Simulation summary

α-cristobalite SiO₂(101) slab with single (Q3) silanols at a coverage of 4.9 nm⁻², V atom (in C4H13N2OV; bonded to 2 N and O, and to O of the surface) of the adsorbed product of the step O-V(NMe2)3* + H2O → O-V(NMe2)2(OH)* + HNMe2 (earlier: V(NMe2)4 binds at O-H and loses NMe2 as HNMe2), coverage 0.61 per nm²; r2SCAN ΔSCF on r2SCAN+rVV10 geometries (remark: not checked against measurements; the product may have lower forms; about the mean of a spin-split line; less sure for a transition metal in a compound); initial-state V 2p3/2 core-level shift vs. V bonded to O and 3 Cl in gas-phase VOCl₃ -2.61 eV